Computed values

Compound & Space group & System & Method & Calculated energy gap [eV] \\
\hline
yttrium zirconium nitride (YZr$_5$N$_6$) & C2/m & (010) surface plane, 14.6 Å thick film & DFT-HSE06 & 0.00 \\
cesium silver chloride (Cs$_2$AgCl) & Cmcm & (001) surface plane, 4.9 Å thick film & AM05 & 0.78 \\
Ba4Rh2AuZn & P-6m2 & (11-20) surface, 11.3 Å film & DFT-r2SCAN & 0.00 \\
NiC$_4$N$_2$H$_8$O$_4$ & C2/m & 2D slab, 2 monolayers & DFT-PBEsol & 0.89 \\